With r²SCAN, we obtain for TaVO5 (No. 62) a valence-band separation E_v1 − E_v2 of 0.00 eV.